r2SCAN on r2SCAN+rVV10 geometries predicts that a surface Ti atom (bonded to 8 Si, and to F of the adsorbate; 0.1 Å above the adsorbate-free surface's top heavy atom; one of 2 alike) beside intact adsorbed TiF4 on bare C54-phase TiSi₂(001) (coverage 0.64 per nm²) (remark: the thin slab distorts; the surface is metastable, as it has a lower form) has a ground-state Bader charge of Ti of 1.42 e and a Bader charge on Ti in the core-hole state, including the charge of the hole of 1.01 e.

r2SCAN on r2SCAN+rVV10 geometries predicts that a surface Ti atom (bonded to 5 O, and to O of the adsorbate; 2.6 Å below the adsorbate-free surface's top heavy atom) beside intact adsorbed MeOH on chlorinated rutile TiO2(110), with 2.6 terminal Cl and 2.6 bridging Cl per nm² (coverage 0.87 per nm²) has a ground-state Bader charge of Ti of 2.34 e.